Simulation summary

LAK predicts that Al8P3As5 in P2 has an electron band mass of 0.33 m_0. PET-OMat-S (machine-learned potential) predicts that Si5C3 in P-43m (biaxially strained by -1.5% in the (001) plane) has an average volume per atom of 12 Å3/atom.